Calculated properties

Sr2ZnIn2 (C2/m, #12), Mg replacing Zn (Mg_{Zn}), 1 in 6
functional: DFT (r2SCAN)
a-axis length: 11.94 Å
b lattice parameter: 4.851 Å
lattice parameter c: 12.04 Å
average distance from the impurity site to the 4 nearest atoms: 2.966 Å
change in average atomic volume: 1.461 %

BaCuCoF6 (C2, #5), neutral Cu self-interstitial (Cu_{i}), 27-atom cell
functional: DFT-PBEsol
computed E_gap (HOMO-LUMO): 0.000 eV

Au7AgIn2Sn2 (C2/m, #12), Ge replacing Sn (Ge_{Sn}), 1 in 4
functional: DFT (r2SCAN)
remark: doubtful: it includes the strain energy of another functional's geometry
substitution energy E_sub: 0.62 eV

CdAt3 (C2, #5), Te replacing At (Te_{At}) (site 1 of 4), 1 in 24
functional: HISS
computed E_gap (HOMO-LUMO): 1.554 eV
total magnetic moment per cell: 1 μB
largest local spin magnetic moment μ_spin: 0.546 μB

Ti2InN(11-20) surface (P6_3/mmc, #194), 6.1 Å film
functional: DFT (LDA)
remark: doubtful: it includes the strain energy of another functional's geometry
surface energy: 2.23 J/m²

La2CoGe2 (C2/m), neutral Co-on-Ge antisite (9-fold site), 30-atom cell, from the pure elements
functional: BEEF-vdW
remark: doubtful: it includes the strain energy of another functional's geometry
defect formation enthalpy ΔHf: 1.85 eV

ZrTaC(110) surface (C2/m, #12), 9.1 Å film
functional: hybrid DFT (HSE06)
N(E) within ~0.2 eV of EF: 0.482 states/eV per atom

YB6 (Pm-3m), Pb substituting for Y, 1 in 8
functional: DFT (r2SCAN)
N(E) within ~0.4 eV of EF: 0.120 states/eV per atom

Ge6Si3C (Cm, #8)
functional: hybrid DFT (HSE06)
N(E) within ~0.4 eV of EF: 0.036 states/eV per atom

RhCo, (110)-oriented film, about 9 Å thick ({100} on the underlying cubic axes), with Ni for the outermost Co
functional: hybrid DFT (HSE06)
remark: doubtful
N(E) within ~0.2 eV of EF: 0.377 states/eV per atom

BaPbO2 (Pmc2_1, #26)
functional: vdW-DF-C09
remark: doubtful
hole effective mass mh* harmonically averaged over directions: 0.497 m_0

La6In2NO (Fm-3m), Sn substituting for In, 1 in 8
functional: DFT (r2SCAN)
remark: doubtful
N(E) within ~0.4 eV of EF: 0.529 states/eV per atom

Hf2NbWC4(010) surface (C2/m, #12), 7.9 Å film
functional: DFT (LDA)
N(E) within ~0.2 eV of EF: 0.412 states/eV per atom

Ge2Si (P31m, #157)
functional: optB88-vdW
computed E_gap (HOMO-LUMO): 0.196 eV

K2Ca2PAs (P4mm, #99), Si replacing As (Si_{As}), 1 in 4
functional: DFT (r2SCAN)
total magnetic moment per cell: 1 μB

Ca3InN3 (P63/m), (0001) surface, 7.5 Å film
functional: DFT (r2SCAN)
ionisation energy: 4.08 eV

RhPt2 (I4/mmm, #139), neutral H interstitial (H_{i}), 27-atom cell, Pt-rich
functional: optB88-vdW
remark: doubtful: it includes the strain energy of another functional's geometry
defect formation enthalpy ΔHf: 0.96 eV

Cd4HgSSe4(100) surface (Imm2, #44), 4.3 Å film
functional: BLYP
remark: doubtful: it includes the strain energy of another functional's geometry
surface energy: 0.17 J/m²

Cd7HgS7Se (R3m), neutral S vacancy (site 3 of 7), 48-atom cell, from the pure elements
functional: MS1
remark: doubtful: it includes the strain energy of another functional's geometry
defect formation enthalpy ΔHf: 2.59 eV

MgZn3S2Te2 (Pm), neutral Mg-on-Zn antisite (site 1 of 3), 32-atom cell, from the pure elements
functional: DFT-PBEsol
defect formation enthalpy ΔHf: -0.86 eV

Ti2ZnAl (P4/mmm, #123), neutral C interstitial (C_{i}), 32-atom cell, from the pure elements
functional: WC
remark: doubtful: it includes the strain energy of another functional's geometry
defect formation enthalpy ΔHf: -0.71 eV

Nb3B2(101) surface (P4/mbm, #127), 7.2 Å film
functional: DFT-PBEsol
vacuum work function: 3.79 eV
experiment: Nb3B2 (P4/mbm): work function 3.37 eV (298 K)

HfZr3Nb (P-1), (010) surface, 14.0 Å film
functional: DFT-PBEsol
N(E) within ~0.2 eV of EF: 1.354 states/eV per atom

HgZn4S2Te3(11-20) surface (R3m, #160), 8.3 Å film
functional: DFT (LDA)
EA: 3.82 eV

NbWB (Cmcm)
functional: BEEF-vdW
N(E) within ~0.2 eV of EF: 0.326 states/eV per atom

InAlS3 (C2/m)
functional: MACE-MPA-0+D3(BJ) (machine-learned potential)
remark: without LO-TO splitting
ω_max(Γ): 492 cm^-1

A15 Cr3Ge
functional: DFT-PBEsol
N(E) within ~0.4 eV of EF: 0.747 states/eV per atom

Sb6SeTe8 (C2/m, #12)
functional: PBEsol+D3(BJ)
remark: doubtful: it includes the strain energy of another functional's geometry
heat of formation: -0.11 eV/atom

Ca2WO5 (C2, #5)
functional: DFT (r2SCAN)
a-axis length: 10.57 Å
b lattice parameter: 4.233 Å
lattice parameter c: 6.500 Å

KMgSbCl6 (P312, #149)
functional: DFT-PBEsol
Hill-averaged shear modulus GH: 6.36 GPa
E_VRH: 16.83 GPa
elastic constant C11: 33.93 GPa
elastic constant C12: 19.63 GPa
elastic constant C13: 10.73 GPa
elastic constant C33: 13.98 GPa

Mg3Pd4Al2 (P-3m1, #164)
functional: SevenNet-0 (machine-learned potential)
Hill-averaged shear modulus GH: 15.74 GPa
E_VRH: 45.04 GPa
elastic constant C11: 146.6 GPa
elastic constant C12: 110.8 GPa
elastic constant C13: 74.46 GPa
elastic constant C33: 161.2 GPa

La2Pd3RuGe4 (P-4m2), neutral La vacancy, 30-atom cell
functional: DFT (r2SCAN)
N(E) within ~0.4 eV of EF: 0.454 states/eV per atom